Simulation summary

Hg2 Mg5 S6 Se1 in Imm2, No. 44 by DFT-PBEsol → formation energy per atom -1.0 eV/atom
Ir1 La1 Pt1 in P-6m2, No. 187, cell parameters taken from LaIrNi by DFT-PBEsol (remark: doubtful) → intrinsic resistivity at 300 K 43 uOhm cm